Simulation summary

Task: estimate the HSE result for a vacancy of O next to a vacancy of Zn in InGaZnO4 (P2/m) (Ga and Zn ordered in rows, charge +1, spin 1/2, on the O site with 2 Ga and 2 Zn at a mean 1.99 Å, about C1 symmetry).
Answer: total net spin on gallium atoms 0.00 electrons, total net spin on indium atoms -0.02 electrons, total net spin on oxygen atoms 1.02 electrons and total net spin on zinc atoms 0.00 electrons